Compound; Space group; System; Method; Remark; Substitution energy [eV]
CoNi4Si10; Immm, no. 71; substitutional Zn impurity at the Ni site (site 2 of 2), on 1 of 8 sublattice sites; MACE-MPA-0 (machine-learned potential); -; 3.1
SrMn2O4; C2/c, no. 15; substitutional Ni impurity at the Mn site (site 1 of 2), on 1 of 8 sublattice sites; DFT-r2SCAN; doubtful: it includes the strain energy of another functional's geometry; 2.8
shandite-type Ni3Sn2S2; R-3m; Te substituting for S, 1 in 8; DFT-PBEsol; -; 1.2
Be2MnCo; Fm-3m, no. 225; substitutional Ni impurity at the Co site, on 1 of 8 sublattice sites; PET-OMat-S (machine-learned potential); -; -0.1
Pb3GeSi3C5; P3m1; Sb substituting for Pb (site 1 of 3), 1 in 9; PBE+D3(BJ); doubtful: it includes the strain energy of another functional's geometry; -0.4
HfTaTe4; P2/m; Bi substituting for Te (next to 2 Hf and 1 Ta), 1 in 16; r2SCAN+rVV10; doubtful: it includes the strain energy of another functional's geometry; 1.4
Al4As3Sb; Pmm2; Bi substituting for Sb, 1 in 4; DFT-r2SCAN; -; 0.6
Al3Ta3N8; R-3m, no. 166; substitutional C impurity at the N site (next to 3 Al and 1 Ta), on 1 of 16 sublattice sites; SevenNet-l3i5 (machine-learned potential); -; 3.8
InGa2AlAs4; P1, no. 1; substitutional Ge impurity at the Ga site (site 2 of 2), on 1 of 8 sublattice sites; SevenNet-l3i5 (machine-learned potential); -; 0.8
In2GaP2Bi; P3m1; Ge substituting for Bi, 1 in 4; PET-OMat-S (machine-learned potential); -; -0.1
PbSn4SeTe4; Fmm2, no. 42; substitutional Bi impurity at the Te site (site 2 of 4), on 1 of 12 sublattice sites; SevenNet-0 (machine-learned potential); doubtful; 1.0
VN; P63/mmc; Mn substituting for V, 1 in 18; DFT-PBEsol; doubtful: it includes the strain energy of another functional's geometry; 1.5